Computed values

Calculations on neutral fluorine at an interstitial site (F_i) in NbW2ReSe8 (Imm2) (24-atom host supercell, chemical potentials taken from the elemental phases) with rev-vdW-DF2 (remark: doubtful: it includes the strain energy of another functional's geometry) yield a formation energy of -0.06 eV. With rev-vdW-DF2, we obtain for a neutral vacancy on the selenium sublattice (V_Se) (site 1 of 3) in Hg3Se2Te (Pmm2) (24-atom host supercell, chemical potentials taken from the elemental phases) (remark: doubtful: it includes the strain energy of another functional's geometry) a formation energy of 1.41 eV. Calculations on a neutral Mg vacancy in CsMg2Zn2As3 (P-4m2) (32-atom cell, from the pure elements) with hybrid DFT (HSE06) (remark: doubtful: it includes the strain energy of another functional's geometry) yield a formation energy of 3.14 eV. Calculations on a neutral As vacancy in NaSeAsS (Cc) (32-atom cell, from the pure elements) with hybrid DFT (HSE06) yield a formation energy of 1.82 eV. With SevenNet-0 (machine-learned potential), we obtain for a neutral vacancy on the indium sublattice (V_In) in MnPd6In (P4/mmm) (32-atom host supercell, chemical potentials taken from the elemental phases) a formation energy of 2.96 eV. Calculations on neutral titanium on the copper site (Ti_Cu) in Ti3Cu (Pm-3n) (32-atom supercell, Ti-rich conditions) with hybrid DFT (HSE06) (remark: doubtful: it includes the strain energy of another functional's geometry) yield a formation energy of 1.57 eV. Calculations on neutral hydrogen at an interstitial site (H_i) in Mg2Sc3Ag (P4/mmm) (24-atom host supercell, chemical potentials taken from the elemental phases) with hybrid DFT (HSE06) (remark: doubtful: it includes the strain energy of another functional's geometry) yield a formation energy of -0.37 eV. With BEEF-vdW, we obtain for neutral niobium on the zirconium site (Nb_Zr) (site 2 of 2) in Hf2Zr5NbN8 (P2/m) (32-atom host supercell, chemical potentials taken from the elemental phases) (remark: doubtful: it includes the strain energy of another functional's geometry) a formation energy of 1.50 eV. With DFT (PBEsol), we obtain for neutral nitrogen at an interstitial site (N_i) in Fe4CoPd2Ni (P4/mmm) (32-atom host supercell, chemical potentials taken from the elemental phases) a formation energy of -0.91 eV. Calculations on a neutral vacancy on the gallium sublattice (V_Ga) in Y3GaN (Pm-3m) (40-atom host supercell, chemical potentials taken from the elemental phases) with optB88-vdW (remark: doubtful: it includes the strain energy of another functional's geometry) yield a formation energy of 4.36 eV. With DFT (r2SCAN), we obtain for a neutral Ga vacancy (5-fold site) in La2Pt4ZnGa3 (P-4m2) (30-atom cell, from the pure elements) a formation energy of 2.00 eV. Calculations on a neutral vacancy on the tellurium sublattice (V_Te) (6-fold site) in TeAs2 (P-3m1) (63-atom supercell, Te-rich conditions) with rev-vdW-DF2 (remark: doubtful: it includes the strain energy of another functional's geometry) yield a formation energy of 1.77 eV.